First-principles data

1. titanite-type CaGe2O5 (C2/c), -2% uniaxial strain along [010]: PET-OMat-S (machine-learned potential) energy relative to the unstrained structure 3.461 meV atom⁻¹, uniaxial stress σ (positive in tension) -4.634 GPa
2. Ti2Rh (I4/mmm), -1.2% biaxial strain in the (001) plane: PET-OMAD-S (machine-learned potential) energy relative to the unstrained structure 3.012 meV atom⁻¹, mean in-plane stress σ∥ (positive = tensile) -2.727 GPa
3. indium gallium aluminum nitride InGaAl2N4 (Amm2), -0.5% biaxial strain in the (001) plane: MACE-MPA-0 (machine-learned potential) energy relative to the unstrained structure 0.425 meV atom⁻¹, mean in-plane stress σ∥ (positive = tensile) -1.121 GPa
4. cubic perovskite SrSiO3, -1.6% uniaxial strain along [110]: PBEsol energy relative to the unstrained structure 3.442 meV atom⁻¹, uniaxial stress σ (positive in tension) -6.743 GPa
5. TiCu2Al (Fm-3m), -3% uniaxial strain along [110]: PET-OMat-S (machine-learned potential) energy relative to the unstrained structure 5.389 meV atom⁻¹, uniaxial stress σ (positive in tension) -4.054 GPa
6. intermetallic YRuCu (Imma), +1% biaxial strain in the (001) plane: PET-OMat-S (machine-learned potential) energy relative to the unstrained structure 1.667 meV atom⁻¹, mean in-plane stress σ∥ (positive = tensile) 1.521 GPa
7. ottemannite Sn2S3, -1.5% biaxial strain in the (001) plane, other dimensions held: r2SCAN+rVV10 energy relative to the unstrained structure 3.324 meV atom⁻¹, mean in-plane stress σ∥ (positive = tensile) -1.563 GPa
8. Cs2GeF2Cl4 (I4/mmm), +1% biaxial strain in the (001) plane: r2SCAN energy relative to the unstrained structure 0.261 meV atom⁻¹, mean in-plane stress σ∥ (positive = tensile) 0.143 GPa
9. indium aluminum nitride In2Al3N5 (R-3m), +2% uniaxial strain along [11-20]: PET-OMAD-S (machine-learned potential) energy relative to the unstrained structure 4.103 meV atom⁻¹, uniaxial stress σ (positive in tension) 6.592 GPa
10. indium aluminum phosphide InAl2P3 (I-4m2), +2% biaxial strain in the (001) plane: GFN1-xTB (tight binding) energy relative to the unstrained structure 4.812 meV atom⁻¹, mean in-plane stress σ∥ (positive = tensile) 1.634 GPa
11. yttrium scandium indium nitride Y2ScInN4 (P4mm), -1% biaxial strain in the (001) plane: PET-MAD-S 1.6 (machine-learned potential) energy relative to the unstrained structure 2.852 meV atom⁻¹, mean in-plane stress σ∥ (positive = tensile) -3.475 GPa
12. aluminum nitride AlN, +1.5% shear strain between [0001] and [1-100]: PET-OMat-S+D3(BJ) (machine-learned potential) energy relative to the unstrained structure 0.810 meV atom⁻¹, shear stress σs 1.680 GPa
13. CdZn3Se3Te (P3m1), +0.75% uniaxial strain along [11-20]: Stillinger-Weber (force field) energy relative to the unstrained structure 0.384 meV atom⁻¹, uniaxial stress σ (positive in tension) 0.656 GPa
14. Cd3Hg3Se5Te (P3m1), -0.5% biaxial strain in the (10-10) plane: r2SCAN energy relative to the unstrained structure 0.243 meV atom⁻¹, mean in-plane stress σ∥ (positive = tensile) -0.282 GPa
15. KSrCO3F (P-6m2), -2% biaxial strain in the (0001) plane: AM05 energy relative to the unstrained structure 5.434 meV atom⁻¹, mean in-plane stress σ∥ (positive = tensile) -2.483 GPa
16. MnIr2 (Cmmm), +1.2% uniaxial strain along [010]: SevenNet-l3i5 (machine-learned potential) energy relative to the unstrained structure 1.516 meV atom⁻¹, uniaxial stress σ (positive in tension) 3.043 GPa